DFT results

Compound & Symmetry & System & Theory & Result \\
\hline
Ge4SSeTe2 & - & sheet & rev-vdW-DF2 & hole effective mass (harmonic mean over directions) 0.376 m₀ \\
TiNbGe$_2$Si$_2$ & F222 & -1% uniaxial strain along [010] & PBEsol & volume per atom 14.8 A^3/atom \\